DFT results

formula	symmetry	functional	remark	energy relative to the composition-weighted average of Hf₃AlN and Zr₃AlN in their Cmcm forms [meV per atom]
HfZr₂AlN	Cmcm	AM05	doubtful: it includes the strain energy of another functional's geometry	1.332